Formula	Space group	Theory	Result
tetragonal Ir2HfAl	P4/mmm	r2SCAN	Bader volume averaged over Ir sites 22.6 Å3; Bader volume averaged over Hf sites 11.3 Å3; Bader volume averaged over Al sites 5.7 Å3
triclinic C12H16Cl5N2Sb	P-1	r²SCAN+rVV10	Bader volume averaged over N sites 13.3 Å3; Bader volume averaged over H sites 5.8 Å3; Bader volume averaged over Sb sites 19.5 Å3; Bader volume averaged over C sites 10.2 Å3; Bader volume averaged over Cl sites 33.1 Å3